Hf2ZrTiS4Se4 (P1, No. 1)
functional: rVV10
remark: doubtful: the cell and its end members may not have kept one structure
formation energy referenced to the Cm phases of HfZrS2Se2 and HfTiS2Se2: 4.591 meV atom⁻¹